{"compound": "MoCoPt2", "space_group": "#12", "method": "r2SCAN meta-GGA", "volume [Å³ per atom]": 14.1}
{"compound": "Ni2ZrO4", "space_group": "#1", "method": "r2SCAN+U", "volume [Å³ per atom]": 10.9}
{"compound": "CuS (copper(II) sulfide)", "space_group": "#164", "method": "r2SCAN+rVV10", "density [g/cm³]": 4.79, "cohesive energy [eV/atom]": 3.89, "states at Fermi level [per eV per atom]": 0.552, "observed": "CuS (P63/mmc): cohesive energy 668 kJ/mol, or 3.46 eV per atom (heats of formation); CuS (hexagonal, P63/mmc): density 4.68 g/cm³ (293 K)"}
{"compound": "AgCd2InS4", "space_group": "#65", "method": "r2SCAN+rVV10", "density [g/cm³]": 6.03, "energy above competing phases [meV/atom]": 26, "cohesive energy [eV/atom]": 3.25}